Calculated properties

Y5Tl4In in P4/mmm
functional: r2SCAN
field gradient Vzz (In): -0.95 ×10²¹ V/m²
field gradient's asymmetry (In): 0.00
quadrupole coupling size (In): 17.7 MHz
highest NQR line (In): 2.96 MHz

triclinic AgCoS2O8 in P-1, triclinic
functional: r2SCAN+U
field gradient Vzz (Ag): 4.62 ×10²¹ V/m²
field gradient's asymmetry (Ag): 0.14
field gradient Vzz (Co): 20.3 ×10²¹ V/m²
field gradient's asymmetry (Co): 0.04
quadrupole coupling size (Co): 206 MHz
highest NQR line (Co): 44.2 MHz

tetragonal PdNiNb6 in I4/mmm, tetragonal
functional: r2SCAN
field gradient Vzz (Ni): -1.15 ×10²¹ V/m²
field gradient's asymmetry (Ni): 0.00
quadrupole coupling size (Ni): 4.49 MHz
highest NQR line (Ni): 2.24 MHz
field gradient Vzz (Pd): -4.01 ×10²¹ V/m²
field gradient's asymmetry (Pd): 0.00

tetragonal Co7Hf in P4/mmm, tetragonal
functional: r2SCAN
field gradient Vzz (Hf): -5.62 ×10²¹ V/m²
field gradient's asymmetry (Hf): 0.00
quadrupole coupling size (Hf): 458 MHz
highest NQR line (Hf): 98.2 MHz